PBEsol+U run on Cu2Ge3O8 [C2/m], (1 1 0)-oriented surface, 9.7-Å-thick slab (remark: not the ground state) finished: total magnetic moment per atom = 0.15 Bohr magnetons per atom
DFT (r2SCAN) run on Cr4Mo [I4/m], (1 0 0)-oriented surface, 9.7-Å-thick slab finished: surface formation energy = 3.46 J/m²
DFT (r2SCAN) run on RhV4 [C2/m], (0 0 1)-oriented surface, 7.9-Å-thick slab finished: average DOS within approximately ±0.2 eV of the Fermi level = 1.046 states/eV per atom
DFT-PBEsol run on CuBe3Se2Te2 [C2] finished: average DOS within approximately ±0.4 eV of the Fermi level = 0.448 states/eV per atom, energy relative to the composition-weighted average of Be2SeTe and Cu2SeTe in their I-42d forms = 42.00 meV atom⁻¹
hybrid DFT (HSE06) run on BeHg3Te4 [I-42m], (100) surface, 15.7 Å film (remark: doubtful: the cells may differ in a second way, such as a distortion that only some of them made, so their differences needn't come from the stated change) finished: electron affinity (EA) = 3.89 eV
WC run on Rh5Cu [C2/m], (010) surface, 7.5 Å film (remark: doubtful: it includes the strain energy of another functional's geometry) finished: surface formation energy = 2.72 J/m²
rev-vdW-DF2 run on AlPtRh2 [I-4m2] finished: average DOS within approximately ±0.4 eV of the Fermi level = 1.001 states/eV per atom
DFT (r2SCAN) run on Zr2Hf3C2N3 [I4mm] finished: unit-cell edge length a = 3.250 Å, c-axis length = 23.00 Å
DFT-PBEsol run on double perovskite MoFeCa2O6, (0 1 0)-oriented surface, 8.3-Å-thick slab finished: work function φ = 4.31 eV
DFT-PBEsol run on VNbCSn [P-3m1], neutral C vacancy (next to 6 Nb), 32-atom supercell finished: average DOS within approximately ±0.4 eV of the Fermi level = 0.638 states/eV per atom
DFT-PBEsol run on Ti5Ge3 [P63/mcm], Na substitutional on Ti (8-fold site), 1 of 20 replaced finished: substitution energy = 3.05 eV
DFT (r2SCAN) run on In7Ir3 [Im-3m], neutral In interstitial, supercell of 40 atoms, under iridium-rich conditions (remark: doubtful) finished: E_f = 2.09 eV
DFT (r2SCAN) run on GdF3 [Pnma], (010) surface, 10.4 Å film finished: surface formation energy = 0.66 J/m²
hybrid DFT (HSE06) run on Ti5Te4 [I4/m] finished: average DOS within approximately ±0.4 eV of the Fermi level = 0.613 states/eV per atom
DFT-PBEsol run on AlScGe [Cmcm] finished: mean atomic volume = 17.6 Å^3/atom
MACE-MPA-0 (machine-learned potential) run on Fe2Pt2Ni3 [C2/m] finished: formation energy from the elements = -0.14 eV per atom
DFT-PBEsol run on TlCaSbCl6 [P312], (11-20)-oriented surface, 7.0-Å-thick slab finished: surface formation energy = 0.18 J/m²
DFT-PBEsol run on Al3Rh2Ir [P4/mmm], (1 0 1)-oriented surface, 11.3-Å-thick slab finished: surface formation energy = 2.66 J/m²
DFT (LDA) run on ZnSn3O4 [Pm] finished: mean atomic volume = 17.0 Å^3/atom
hybrid DFT (HSE06) run on GaYGe [P3m1], neutral Ge vacancy, 24-atom supercell, referenced to the pure elements (remark: doubtful: it includes the strain energy of another functional's geometry) finished: E_f = 0.63 eV
r²SCAN+SOC run on Mo2C [R-3m], (11-20)-oriented surface, 8.9-Å-thick slab finished: surface formation energy = 3.34 J/m²
DFT (LDA) run on MnSnSe4 [P-1] finished: average DOS within approximately ±0.4 eV of the Fermi level = 0.360 states/eV per atom, spin polarization around the Fermi energy = 9.67 %, highest spin magnetic moment among all atomic sites = 3.403 μ_B
DFT-PBEsol run on GdZnAsO [P4/nmm], (100) surface, 3.9 Å film finished: electron affinity (EA) = 3.66 eV
MS-PBEl run on TiAl3-type InPd3 [I4/mmm], Lu substitutional on Pd (site 1 of 2), 16.7% Lu doping finished: average DOS within approximately ±0.4 eV of the Fermi level = 0.390 states/eV per atom
MACE-MPA-0 (machine-learned potential) run on Sc3Pt2Ga3 [P-62m] finished: mean atomic volume = 18.6 Å^3/atom
HISS run on orthorhombic-II HfO2, Mn substitutional on Hf, 1 of 8 replaced finished: calculated widest band gap in the vicinity of the Fermi level = 3.893 eV, calculated HOMO-LUMO gap = 3.893 eV, total magnetization of the cell = 3 μ_B [experiment: undoped HfO2 (phase not stated): band gap = 5.8 eV (approximate)]
DFT (r2SCAN) run on Ga2Ni3Mn [P-3m1], (11-20)-oriented surface, 8.1-Å-thick slab finished: work function φ = 4.76 eV
PBEsol+DMFT run on TiS [P-6m2] finished: largest paramagnetic-state d-shell local moment at long times = 0.063 μ_B, largest instantaneous d-shell magnetic moment = 1.581 μ_B, mass enhancement m*/m = 1.196
rev-vdW-DF2 run on SnMgSi2O6 [C2/c], (0 0 1)-oriented surface, 10.3-Å-thick slab (remark: doubtful: it includes the strain energy of another functional's geometry) finished: surface formation energy = 0.81 J/m²
r²SCAN+SOC run on IrZr [Cmcm], (0 0 1)-oriented surface, 4.3-Å-thick slab finished: calculated band gap = 0.00 eV
hybrid DFT (HSE06) run on MgFeRhPt [F-43m], (110) surface, 8.6 Å film finished: calculated band gap = 0.00 eV
DFT-PBEsol run on ScYGe2O7 [C2] finished: calculated widest band gap in the vicinity of the Fermi level = 4.048 eV, calculated HOMO-LUMO gap = 4.048 eV